formula & space group & functional & result \\
\hline
V3Zn & Cmmm & DFT (r2SCAN) & distance between nearest vanadium atoms 2.53 Å; distance between nearest zinc atoms 2.53 Å \\
PbFCl-type NdOCl & - & DFT (r2SCAN) & ΔE(VB1–VB2) 0.00 eV \\
Ca2Pt3CuSb4 & P-4m2 & DFT (r2SCAN) & ħω_p (intraband, unscreened) 4.12 eV; minimum principal-axis bare plasma energy ħω_p,min 3.52 eV; lowest plasmon frequency 14.23 eV; plasmonic figure of merit −ε′/ε″ at 633 nm 0.26; solar absorptance of an opaque sample 44 %; visible light transmittance of a 10 nm film 46 % \\
Sc2HfGa6 & P6/mmm & DFT (r2SCAN) & average interband ε₂ between 800 and 2500 nm 30 \\